DFT results

DFT-PBEsol gives KTlCu2Br3Cl (P1) a static k value of 10.1.
As measured, unstrained Sr(Al0.5Nb0.5)O3 (alloy, cubic) has a static permittivity of 17.3. DFT-PBEsol gives tetragonal Al1 Nb1 O6 Sr2 (No. 87) (+2.4% [110] uniaxial strain, lateral dimensions fixed) a static k value of 33.4.
DFT-PBEsol predicts that NaHSe (Ama2) has a static k value of 5.0.
DFT-PBEsol predicts that rhombohedral Ca1 O6 Sc2 Ti1 (No. 146) has a static k value of 22.3.
DFT-r2SCAN predicts that rhombohedral Br6 Ca1 Cd1 In1 Na1 (No. 146) has a static k value of 11.3.
DFT-PBEsol gives rhombohedral F6 Zn1 Zr1 (No. 148) a static k value of 7.2.
DFT-PBEsol gives triclinic Cd3 Mg2 Se6 Zn1 (No. 1) (remark: doubtful) a static k value of 9.3.
DFT-r2SCAN predicts that rhombohedral Mg2 S1 Te1 (No. 160) (+4.5% shear, axes [1-100] and [0001]) has a static k value of 7.2.
DFT-r2SCAN predicts that NaBrF2 (P63/mmc) (at 4 GPa) has a static k value of 5.3.
r²SCAN+D3(BJ)-ATM gives tetragonal Al1 K1 O4 Si1 (No. 82) a static k value of 5.4.
DFT-PBEsol gives triclinic Ag1 In1 S5 Zn3 (No. 1) (at 1 GPa) (remark: doubtful) a static k value of 9.5.
DFT-r2SCAN predicts that NaLiMg2B2N4 (C222) has a static k value of 5.3.